When one N2 molecule in non-crystalline Zr2Al2O7 (at one cell's bottleneck, in a ring of 3 Al, 2 Zr and 5 O atoms, centred 1.27 Å from the nearest atom of the undisturbed glass, closest contact N to O 2.07 Å) is calculated with r²SCAN on r²SCAN+rVV10 geometries (remark: not checked against measurements; a learned potential made the glass; bonds of the glass change; for the intact gas, which may also react with the glass; the gas is partly an ion, which semilocal DFT favours; one of the path's saddles is unconfirmed, so the barrier may be too low; a lower path may be missing), the activation energy for permeation, from the gas phase to the top of the easiest path through the glass is 5.34 eV and the energy barrier for diffusion along the easiest path through the glass (highest point minus lowest-energy site) is 2.38 eV. When one HCl molecule in non-crystalline GeS2 (at one cell's bottleneck, in a ring of 12 Ge and 12 S atoms, centred 2.68 Å from the nearest atom of the undisturbed glass, closest contact H to S 2.26 Å) is calculated with r²SCAN on r²SCAN+rVV10 geometries (remark: not checked against measurements; a learned potential made the glass; for the intact gas, which may also react with the glass; the top is approximate, as no saddle converged), the activation energy for permeation, from the gas phase to the top of the easiest path through the glass is 0.32 eV and the energy barrier for diffusion along the easiest path through the glass (highest point minus lowest-energy site) is 0.58 eV.